First-principles data

| Formula | Space group | expt. | Theory | Remark | Maximum phonon frequency at Γ with the non-analytical term correction [cm-1] |
|---|---|---|---|---|---|
| tetragonal BiOCl | P4/nmm | - | PBEsol, harmonic, on the crystal relaxed again in that | - | 522 |
| alpha-copper gallium oxide | - | - | revPBE | - | 689 |
| tetragonal barium molybdate | - | - | BLYP | - | 863 |
| tetragonal spinel trimanganese tetraoxide | - | - | HSE06+D3 | D3 may have made this false | 732 |
| rubidium hexafluorozirconate | P3̄m1, No. 164 | - | HSEsol | - | 594 |
| chalcopyrite copper gallium disulfide | - | - | hybrid DFT (HSE06) | - | 396 |
| rock-salt ytterbium monosulfide | Fm3̄m, No. 225 | zone-centre LO phonon 272 cm⁻¹ (IR) | optB86b-vdW | the same as without the splitting, since it is a metal in optB86b-vdW | 232 |
| AlC₃Ta₄ | P6₃/mmc, No. 194 | - | HSEsol | the same as without the splitting, since it is a metal in HSEsol | 714 |
| CoLi₃MnNiO₆ | C2, No. 5 | - | revPBE+D3 | - | 642 |
| covellite CuS | P63/mmc | - | PBE+D3 | the same as without the splitting, since it is a metal in PBE+D3 | 450 |
| orthorhombic tungsten telluride | - | - | optB86b-vdW | the same as without the splitting, since it is a metal in optB86b-vdW | 232 |
| rutile MnF2 | P42/mnm | - | r2SCAN+D4 | with HSE06's ε∞ | 511 |